First-principles data

Within HSE06//r²SCAN+rVV10, the reaction HF(g) → HF(surface, split or whole) on Si(100)-(2×1), with one H on each dimer atom, after adsorbing 1.7 HF per nm² (1.18 nm² cell) (remark: r2SCAN+rVV10 missed its lab check on metals; a rebuilt layer, which a real surface needn't reach) is found to have a cumulative average reaction energy up to this coverage, starting from zero of -1.14 eV and an interval-averaged reaction energy (coverage from 0.8/nm² to the current coverage) of -1.32 eV.

Within rev-vdW-DF2//r²SCAN+rVV10, the reaction NH2(surface) + HBr(g) → Br(surface) + NH3(g) on β-Si3N4(0001) with 6.0 NH2 and 6.0 NH per nm², after replacing 2.0 NH2 per nm² by Br (1.50 nm² cell) (remark: not checked against measurements) is found to have a cumulative average reaction energy up to this coverage, starting from zero of -0.41 eV and an interval-averaged reaction energy (coverage from 0.7/nm² to the current coverage) of -0.42 eV.

Within r²SCAN+rVV10, the reaction H2S(g) → S(surface) + H2(g) on initially bare Cu(110), after adsorbing 5.6 S per nm² (0.72 nm² cell) (remark: this method missed its lab check) is found to have a cumulative average reaction energy up to this coverage, starting from zero of -1.86 eV.

The reaction F(g) → F(surface) on F-adsorbed Al(110) (θ = 13.3 F/nm², initially adsorbate-free surface) (lateral cell area of 0.90 nm²) was studied in RPBE//r²SCAN+rVV10 (remark: r2SCAN+rVV10 missed its lab check; a rebuilt layer, which a real surface needn't reach), where its cumulative average reaction energy up to this coverage, starting from zero equals -5.23 eV.

Within r²SCAN+rVV10, the reaction O(surface) + Br2(g) → 2 Br(surface) + 1/2 O2(g) on initially clean monoclinic HfO₂(1̄11) with 5.3 O per nm² each replaced by 2 Br (lateral cell area of 1.31 nm²) (remark: not checked against measurements; a rebuilt layer, which a real surface needn't reach) is found to have a cumulative average reaction energy up to this coverage, starting from zero of 0.47 eV.